Simulation summary

According to r2SCAN+rVV10, rubidium aluminum antimonide (RbAlSb2) in P-421m has a V/N of 39.1 A^3/atom.
At the r2SCAN level, lithium rhodium copper boride (Li7Rh5Cu2B4) in Cmmm shows a V/N of 11.9 A^3/atom.
At the r2SCAN+rVV10 level, ScHfTaO6 in P42nm shows a V/N of 12.0 A^3/atom.
At the r2SCAN+D4 level, (SOF2)(CSF4) in P1 shows a V/N of 15.9 A^3/atom.